Task: estimate the HISS result for the (111) face of In2Pd (space group #225) (7.3 Å thick film) (remark: doubtful: it includes the strain energy of another functional's geometry).
Answer: E_surf 0.85 J m-2

Q: What does optB88-vdW give for the (110) face of Ti2W (space group #139) (6.8 Å thick film) (remark: doubtful: it includes the strain energy of another functional's geometry)?
A: The E_surf is 2.24 J m-2.

Q: What does AM05 give for the (11-20) face of Cd3HgS2Te2 (space group #156) (6.5 Å thick film) (remark: doubtful: it includes the strain energy of another functional's geometry)?
A: The E_surf is 0.20 J m-2.

Q: What does HSE06 give for the (010) surface of Cs4PtO4 (space group C2/m) (13.2 Å film) (remark: doubtful: it includes the strain energy of another functional's geometry)?
A: The E_surf is 0.42 J m-2.

Task: estimate the PBEsol result for the (100) face of As2CaY2 (space group #127) (7.8 Å thick film).
Answer: E_surf 1.42 J m-2

Task: estimate the PBEsol result for the (001) surface of BaZnCl4 (space group Pbcn) (3.4 Å film).
Answer: E_surf 0.21 J m-2

Q: What does vdW-DF3-opt2 give for the (101) surface of NbV4Mn5 (space group P4/mmm) (11.3 Å film) (remark: doubtful: it includes the strain energy of another functional's geometry)?
A: The E_surf is 3.57 J m-2.

Task: estimate the r2SCAN result for the (100) face of ε-Ag3Sn (9.6 Å thick film).
Answer: E_surf 0.68 J m-2

Q: What does LDA give for the (110) face of AgAuGaSc (space group #216) (9.2 Å thick film) (remark: doubtful: it includes the strain energy of another functional's geometry)?
A: The E_surf is 1.32 J m-2.

Q: What does BLYP give for the (11-20) surface of MoGeO2 (space group R-3m) (5.6 Å film) (remark: doubtful: it includes the strain energy of another functional's geometry)?
A: The E_surf is 0.55 J m-2.

Q: What does PBEsol give for the (10-10) face of MgRh3Y2 (space group #164) (4.0 Å thick film)?
A: The E_surf is 1.62 J m-2.

Q: What does r2SCAN give for the (010) face of Cd2PbSe4Zn (space group #8) (4.2 Å thick film)?
A: The E_surf is 0.21 J m-2.